Ni$_3$InC in #166, nitrogen substituting for carbon, 1/7 substitution by MS1 -> DOS near E$_F$ (about ±0.4 eV) 0.458 states/eV per atom
Mg$_2$Pd$_3$Sn$_2$ in #160, lithium substituting for palladium (site 2 of 3), 1/12 substitution by SG4 -> DOS near E$_F$ (about ±0.4 eV) 0.381 states/eV per atom